| Formula | Symmetry | Theory | Calculated density [g/cm³] | Decomposition energy ΔE_d (compound minus competing phases) [meV atom⁻¹] | Cohesive energy (E_coh) [eV atom⁻¹] | Density of states at the Fermi level [per eV per atom] |
|---|---|---|---|---|---|---|
| Ca2Ni3Ge2Si2 | Cmcm | DFT-r2SCAN | 5.10 | 21 | 4.51 | 0.48 |